DFT results

| formula | case | functional | remark | result |
|---|---|---|---|---|
| Si2H6 adsorbate on a hydroxylated monoclinic HfO2(001) surface with a bridging OH coverage of 7.6 per nm² | non-dissociative adsorption, θ = 0.95 nm⁻² | ωB97M-V//r²SCAN+rVV10 | not checked against measurements | adsorption energy (negative if bound) -0.56 eV |
| SiO2(101) (α-cristobalite, 4.9 single silanols/nm²) | band of the Si-O stretch of OH bonded to Si (mixed with the bend of OH bonded to Si; motion of the slab's own bonds; 5 modes per cell) at the reacting site before the step Y-O-H* + HfCl4 → Y-O-HfCl3* + HCl (earlier: YCp3 binds at O-H and loses Cp as CpH, then H2O replaces the grafted group's Cp with OH, releasing CpH (twice)), A_cell = 1.6 nm² | r²SCAN+rVV10 | one OH had gained or lost an atom beforehand, which the equation doesn't show | mean length of the stretching bonds 1.631 Å |